Simulation summary

Formula & System & Method & Remark & Result \\
\hline
Fm-3m PtSn2(110) on P42/mmc PtS(110) & - & r²SCAN+rVV10 with HSE06 band edges & this method failed a lab check: a barrier's change between two metals on one substrate & n-type Schottky barrier height 0.83 eV; p-type Schottky barrier height 0.73 eV \\
Cu(111)/monolayer WSSe (S side down) junction & - & r²SCAN+rVV10 with HSE06 band edges & this method failed a lab check: a barrier's change between two contacts, against spectra & n-type Schottky barrier height 0.401 eV; p-type Schottky barrier height 1.529 eV \\
interfacial Pt_Ti in TiGe₂(010)/Ge(001) & 1.24×10¹⁴ cm⁻² & hybrid DFT (HSE06) & another sort of site lies lower; an idealized interface; the same calculation in r2SCAN failed its lab check & n-type Schottky barrier height 0.62 eV; p-type SBH 0.13 eV \\
interface between Ti₃Pt₅ and diamond(110) & - & r²SCAN with HSE06 band edges & this method failed its lab check & n-type Schottky barrier height 4.21 eV; p-type Schottky barrier height 1.09 eV \\
interface between MgIr₂ and ZnO(0001) & - & r²SCAN with HSE06 band edges & this method failed its lab check & n-type Schottky barrier height -1.27 eV; p-type Schottky barrier height 3.77 eV \\
interface between Nb₃Os and 4H-SiC(0001̄) & - & r²SCAN with HSE06 band edges & this method failed its lab check & n-type Schottky barrier height 0.75 eV; p-type Schottky barrier height 2.38 eV \\
CaAu5 on diamond(001) & - & r²SCAN with HSE06 band edges & this method failed its lab check & n-type Schottky barrier height 3.99 eV; p-type Schottky barrier height 1.31 eV \\
Ta2Si on Si(001), with segregated W & - & r²SCAN with HSE06 band edges & this method failed its lab check & n-type Schottky barrier height 0.41 eV; p-type Schottky barrier height 0.71 eV \\